At the DFT (PBEsol) level, the band of the Si-O stretch of O bonded to Ru and Si (one mode per cell) at the reacting site before the step O-Ru(EtCp)* + N2H4 → O-Ru(NHNH2)* + EtCpH (earlier: Ru(EtCp)(dmpd) binds at O-H and loses dmpd as Hdmpd; dmpd = 2,4-dimethylpentadienyl) on α-cristobalite SiO2(101) with 4.9 single silanols per nm² (1.6 nm² cell) (remark: not checked against measurements; another conformer than in r2SCAN+rVV10; rough, from few k-points) shows an in-plane IR intensity per cell (x + y) of 73 km/mol.